4-layer WS₂ with AbA BcB AbA BcB stacking, registry given bottom first, anions in caps, symmetric dual-gate FET doping, electronic T = 300 K, frozen ions; rev-vdW-DF2 (remark: not checked against measurements); share of the carriers on layer 1 from the bottom with 0.3×10¹³ electrons per cm² 0.18; share of the carriers on layer 2 from the bottom with 0.3×10¹³ electrons per cm² 0.29; share of the carriers on layer 3 from the bottom with 0.3×10¹³ electrons per cm² 0.40; share of the carriers on layer 4 from the bottom with 0.3×10¹³ electrons per cm² 0.14; share of the carriers on layer 1 from the bottom with 1×10¹³ electrons per cm² 0.20; share of the carriers on layer 2 from the bottom with 1×10¹³ electrons per cm² 0.27
4L-MoSe₂ with an AbA–BcB–CaC–AbA stacking sequence, registry given bottom first, anions in caps, symmetric dual-gate FET doping, electronic T = 300 K, frozen ions; DFT (LDA) (remark: not checked against measurements); share of the carriers on layer 1 from the bottom with 0.3×10¹³ electrons per cm² 0.31; share of the carriers on layer 2 from the bottom with 0.3×10¹³ electrons per cm² 0.41; share of the carriers on layer 3 from the bottom with 0.3×10¹³ electrons per cm² 0.22; share of the carriers on layer 4 from the bottom with 0.3×10¹³ electrons per cm² 0.06; share of the carriers on layer 1 from the bottom with 1×10¹³ electrons per cm² 0.31; share of the carriers on layer 2 from the bottom with 1×10¹³ electrons per cm² 0.39